Calculations on NaLiPdZnO4 in P2/m with DFT (PBEsol) yield a shear modulus (VRH average) of 41.71 GPa, a VRH Young's modulus of 111.0 GPa, a highest Gamma-point phonon wavenumber of the calculated cell of 513.0 1/cm, a Poisson's ratio (Voigt–Reuss–Hill average) of 0.330, a longitudinal wave velocity of the polycrystalline aggregate of 5.543 km s⁻¹ and a transverse wave speed cT in a polycrystalline solid of 2.792 km s⁻¹.

With SevenNet-l3i5 (machine-learned potential), we obtain for Ba3La3YO9 in R3 a shear modulus (VRH average) of 34.44 GPa, a VRH Young's modulus of 91.49 GPa, an elastic stiffness constant C11 of 145.2 GPa, an elastic stiffness constant C12 of 72.49 GPa, an elastic stiffness constant C13 of 49.53 GPa and an elastic stiffness constant C33 of 165.9 GPa.

With PET-OMAD-S (machine-learned potential), we obtain for Sc3AsS2 in C2/m a shear modulus (VRH average) of 57.17 GPa, a VRH Young's modulus of 143.9 GPa, a Poisson's ratio (Voigt–Reuss–Hill average) of 0.259, a longitudinal wave velocity of the polycrystalline aggregate of 6.454 km s⁻¹, a transverse wave speed cT in a polycrystalline solid of 3.683 km s⁻¹ and a θD from elastic constants of 465.1 K.

With PET-MAD-S 1.6 (machine-learned potential), we obtain for In4GaAsSb4 in Imm2 a shear modulus (VRH average) of 23.40 GPa, a VRH Young's modulus of 60.02 GPa, a Poisson's ratio (Voigt–Reuss–Hill average) of 0.282, an empirical-model Hv of 3.533 GPa, a longitudinal wave velocity of the polycrystalline aggregate of 3.714 km s⁻¹ and a transverse wave speed cT in a polycrystalline solid of 2.045 km s⁻¹.

With r2SCAN meta-GGA, we obtain for NaAgGa2Te4 in I-4 a shear modulus (VRH average) of 9.77 GPa, a VRH Young's modulus of 26.88 GPa, a highest Gamma-point phonon wavenumber of the calculated cell of 208.5 1/cm, a Poisson's ratio (Voigt–Reuss–Hill average) of 0.376, a longitudinal wave velocity of the polycrystalline aggregate of 3.126 km s⁻¹ and a transverse wave speed cT in a polycrystalline solid of 1.395 km s⁻¹.

Calculations on K2MnHgCl6 in P-1 with DFT (PBEsol) (remark: not the ground state) yield a shear modulus (VRH average) of 6.04 GPa, a VRH Young's modulus of 17.06 GPa, a highest spin magnetic moment among all atomic sites of 4.330 Bohr magnetons, a Poisson's ratio (Voigt–Reuss–Hill average) of 0.413, a longitudinal wave velocity of the polycrystalline aggregate of 3.378 km s⁻¹ and a transverse wave speed cT in a polycrystalline solid of 1.301 km s⁻¹.

With MACE-MPA-0 (machine-learned potential), we obtain for Au2Cu3AgIn8 in P1 a shear modulus (VRH average) of 16.81 GPa, a VRH Young's modulus of 46.18 GPa, a highest Gamma-point phonon wavenumber of the calculated cell of 160.8 1/cm, an alloy formation enthalpy from the C2/m parent compounds AuAg2In4 and AuCu2In4 of 8.196 meV/atom, a Poisson's ratio (Voigt–Reuss–Hill average) of 0.374 and a longitudinal wave velocity of the polycrystalline aggregate of 3.064 km s⁻¹.

Calculations on In3Ga2P2Sb3 in R3m with DFT (PBEsol) yield a shear modulus (VRH average) of 24.89 GPa, a VRH Young's modulus of 64.42 GPa, an elastic stiffness constant C11 of 85.06 GPa, an elastic stiffness constant C12 of 36.48 GPa, an elastic stiffness constant C13 of 30.83 GPa and an elastic stiffness constant C33 of 104.0 GPa.

Calculations on Fe5AgPt3Ni in Pmm2 with EAM (force field) yield a shear modulus (VRH average) of 45.96 GPa, a VRH Young's modulus of 126.4 GPa, a highest Gamma-point phonon wavenumber of the calculated cell of 256.6 1/cm, a Poisson's ratio (Voigt–Reuss–Hill average) of 0.375, a longitudinal wave velocity of the polycrystalline aggregate of 4.138 km s⁻¹ and a transverse wave speed cT in a polycrystalline solid of 1.850 km s⁻¹.

Calculations on Mn2Fe2Ni2Pd in Imm2 with MACE-MPA-0 (machine-learned potential) yield a shear modulus (VRH average) of 73.54 GPa, a VRH Young's modulus of 184.6 GPa, a highest Gamma-point phonon wavenumber of the calculated cell of 220.8 1/cm, an alloy formation enthalpy from the Imm2 parent compounds Mn2Fe2Pd3 and Mn2Fe2Ni3 of 13.84 meV/atom, a Poisson's ratio (Voigt–Reuss–Hill average) of 0.255 and a longitudinal wave velocity of the polycrystalline aggregate of 5.032 km s⁻¹.

Calculations on CoNiPtSi3 in Pm with PET-OMat-S (machine-learned potential) yield a shear modulus (VRH average) of 65.84 GPa, a VRH Young's modulus of 176.6 GPa, a highest Gamma-point phonon wavenumber of the calculated cell of 426.4 1/cm, an alloy formation enthalpy from the P21/m parent compounds CoNi2Si3 and CoPt2Si3 of 10.02 meV/atom, a Poisson's ratio (Voigt–Reuss–Hill average) of 0.341 and a longitudinal wave velocity of the polycrystalline aggregate of 5.592 km s⁻¹.

Calculations on Ti12Ir2CuNi in Fm-3 with MACE-MPA-0 (machine-learned potential) yield a shear modulus (VRH average) of 37.86 GPa, a VRH Young's modulus of 104.9 GPa, a highest Gamma-point phonon wavenumber of the calculated cell of 260.7 1/cm, an alloy formation enthalpy from the Pm-3 parent compounds Ti6IrCu and Ti6IrNi of -0.255 meV/atom, a Poisson's ratio (Voigt–Reuss–Hill average) of 0.386 and a longitudinal wave velocity of the polycrystalline aggregate of 5.270 km s⁻¹.

With MACE-MPA-0 (machine-learned potential), we obtain for Ti2CrCo in P4/mmm a shear modulus (VRH average) of 57.49 GPa, a VRH Young's modulus of 154.9 GPa, an elastic stiffness constant C11 of 271.1 GPa, an elastic stiffness constant C12 of 119.8 GPa, an elastic stiffness constant C13 of 116.3 GPa and an elastic stiffness constant C33 of 270.1 GPa.

Calculations on Rb4Al3InBi4H4 in P3m1 with MACE-MPA-0 (machine-learned potential) yield a shear modulus (VRH average) of 9.10 GPa, a VRH Young's modulus of 23.67 GPa, an elastic stiffness constant C11 of 39.01 GPa, an elastic stiffness constant C12 of 16.01 GPa, an elastic stiffness constant C13 of 12.80 GPa and an elastic stiffness constant C33 of 23.66 GPa.

Calculations on Zr5Ru4Cu in P4/mmm with MACE-MPA-0 (machine-learned potential) yield a shear modulus (VRH average) of 55.60 GPa, a VRH Young's modulus of 149.8 GPa, an elastic stiffness constant C11 of 267.7 GPa, an elastic stiffness constant C12 of 109.2 GPa, an elastic stiffness constant C13 of 116.5 GPa and an elastic stiffness constant C33 of 246.6 GPa.

Calculations on Al3AsP2 in Cc with GFN1-xTB (tight binding) yield a shear modulus (VRH average) of 35.35 GPa, a VRH Young's modulus of 90.67 GPa, a highest Gamma-point phonon wavenumber of the calculated cell of 401.3 1/cm, an alloy formation enthalpy from the F-43m parent compounds AlAs and AlP of -27.21 meV/atom, a Poisson's ratio (Voigt–Reuss–Hill average) of 0.282 and an empirical-model Hv of 5.338 GPa.

Calculations on FeCoB2 in Amm2 with PET-OMat-S (machine-learned potential) yield a shear modulus (VRH average) of 144.3 GPa, a VRH Young's modulus of 369.5 GPa, an alloy formation enthalpy from the Cmcm parent compounds FeB and CoB of 9.533 meV/atom, a Poisson's ratio (Voigt–Reuss–Hill average) of 0.280, a longitudinal wave velocity of the polycrystalline aggregate of 8.099 km s⁻¹ and a transverse wave speed cT in a polycrystalline solid of 4.474 km s⁻¹.

With PET-MAD-S 1.6 (machine-learned potential), we obtain for Sb2Si3S9 in P63/m a shear modulus (VRH average) of 12.88 GPa, a VRH Young's modulus of 31.21 GPa, an elastic stiffness constant C11 of 50.12 GPa, an elastic stiffness constant C12 of 11.88 GPa, an elastic stiffness constant C13 of 9.64 GPa and an elastic stiffness constant C33 of 18.65 GPa.

With CHGNet 0.3.0+D3(BJ) (machine-learned potential), we obtain for HfZrMo2O10 in P-1 a shear modulus (VRH average) of 22.52 GPa, a VRH Young's modulus of 56.91 GPa, a highest Gamma-point phonon wavenumber of the calculated cell of 909.8 1/cm, a Poisson's ratio (Voigt–Reuss–Hill average) of 0.264, a longitudinal wave velocity of the polycrystalline aggregate of 3.918 km s⁻¹ and a transverse wave speed cT in a polycrystalline solid of 2.219 km s⁻¹.

With PET-MAD-S 1.6 (machine-learned potential), we obtain for Pd8AgTe2 in C2/m a shear modulus (VRH average) of 25.91 GPa, a VRH Young's modulus of 71.60 GPa, a Poisson's ratio (Voigt–Reuss–Hill average) of 0.381, a longitudinal wave velocity of the polycrystalline aggregate of 3.536 km s⁻¹, a transverse wave speed cT in a polycrystalline solid of 1.548 km s⁻¹ and a θD from elastic constants of 202.6 K.

Calculations on Y3FeAl3Sn2 in P-62m with PET-OMat-S (machine-learned potential) yield a shear modulus (VRH average) of 42.25 GPa, a VRH Young's modulus of 105.8 GPa, an elastic stiffness constant C11 of 106.5 GPa, an elastic stiffness constant C12 of 53.60 GPa, an elastic stiffness constant C13 of 49.02 GPa and an elastic stiffness constant C33 of 126.3 GPa.

With PET-OMat-S (machine-learned potential), we obtain for Ru7Ge2Si5 in P4/mmm a shear modulus (VRH average) of 104.2 GPa, a VRH Young's modulus of 272.6 GPa, an elastic stiffness constant C11 of 464.5 GPa, an elastic stiffness constant C12 of 120.3 GPa, an elastic stiffness constant C13 of 129.7 GPa and an elastic stiffness constant C33 of 439.5 GPa.

With MACE-MPA-0 (machine-learned potential), we obtain for IrRhZnAl in P-43m a shear modulus (VRH average) of 100.5 GPa, a VRH Young's modulus of 257.8 GPa, an elastic stiffness constant C11 of 306.0 GPa, an elastic stiffness constant C12 of 144.4 GPa, an elastic stiffness constant C44 of 116.2 GPa and a Poisson's ratio (Voigt–Reuss–Hill average) of 0.283.

With PET-OMAD-S+D3(BJ) (machine-learned potential), we obtain for SrAl2S2Se2 in Cccm a shear modulus (VRH average) of 25.59 GPa, a VRH Young's modulus of 63.29 GPa, a highest Gamma-point phonon wavenumber of the calculated cell of 481.5 1/cm, a Poisson's ratio (Voigt–Reuss–Hill average) of 0.237, a longitudinal wave velocity of the polycrystalline aggregate of 4.475 km s⁻¹ and a transverse wave speed cT in a polycrystalline solid of 2.629 km s⁻¹.

Calculations on Hf2ZrN2O3 in Amm2 with MACE-MPA-0+D3(BJ) (machine-learned potential) yield a shear modulus (VRH average) of 79.53 GPa, a VRH Young's modulus of 208.4 GPa, a highest Gamma-point phonon wavenumber of the calculated cell of 664.3 1/cm, a Poisson's ratio (Voigt–Reuss–Hill average) of 0.310, a longitudinal wave velocity of the polycrystalline aggregate of 6.132 km s⁻¹ and a transverse wave speed cT in a polycrystalline solid of 3.215 km s⁻¹.

Calculations on ZrCoPt2 in I4/mmm with EAM (force field) yield a shear modulus (VRH average) of 35.79 GPa, a VRH Young's modulus of 100.7 GPa, an elastic stiffness constant C11 of 223.8 GPa, an elastic stiffness constant C12 of 199.3 GPa, an elastic stiffness constant C13 of 159.6 GPa and an elastic stiffness constant C33 of 181.8 GPa.

With EAM (force field), we obtain for TiPtAuCu in I-4m2 a shear modulus (VRH average) of 42.23 GPa, a VRH Young's modulus of 117.0 GPa, an elastic stiffness constant C11 of 197.2 GPa, an elastic stiffness constant C12 of 159.9 GPa, an elastic stiffness constant C13 of 153.0 GPa and an elastic stiffness constant C33 of 200.1 GPa.

Calculations on Ga7AlP4As4 in P3m1 with DFT (PBEsol) yield a shear modulus (VRH average) of 46.18 GPa, a VRH Young's modulus of 115.4 GPa, an elastic stiffness constant C11 of 144.6 GPa and an elastic stiffness constant C12 of 49.38 GPa.

With PET-OMat-S (machine-learned potential), we obtain for SrAuCuGe2 in I-4m2 a shear modulus (VRH average) of 22.95 GPa, a VRH Young's modulus of 61.61 GPa, an elastic stiffness constant C11 of 114.8 GPa, an elastic stiffness constant C12 of 18.46 GPa, an elastic stiffness constant C13 of 54.46 GPa and an elastic stiffness constant C33 of 109.8 GPa.

With PET-OMat-S (machine-learned potential), we obtain for RuPtRh4Co2Al8 in P2/m a shear modulus (VRH average) of 84.97 GPa, a VRH Young's modulus of 221.1 GPa, a highest Gamma-point phonon wavenumber of the calculated cell of 393.4 1/cm, a Poisson's ratio (Voigt–Reuss–Hill average) of 0.301, a longitudinal wave velocity of the polycrystalline aggregate of 6.040 km s⁻¹ and a transverse wave speed cT in a polycrystalline solid of 3.222 km s⁻¹.

Calculations on Cd6SSe2Te3 in Cm with MACE-MPA-0 (machine-learned potential) yield a shear modulus (VRH average) of 13.07 GPa, a VRH Young's modulus of 35.09 GPa and a Poisson's ratio (Voigt–Reuss–Hill average) of 0.342.

Calculations on Ta2VNi6Zn3 in Cmmm with PET-OMat-S (machine-learned potential) yield a shear modulus (VRH average) of 69.04 GPa, a VRH Young's modulus of 182.3 GPa, a highest Gamma-point phonon wavenumber of the calculated cell of 254.6 1/cm, an alloy formation enthalpy from the P4/mmm parent compounds VNi2Zn and TaNi2Zn of -6.172 meV/atom, a Poisson's ratio (Voigt–Reuss–Hill average) of 0.320 and a longitudinal wave velocity of the polycrystalline aggregate of 5.010 km s⁻¹.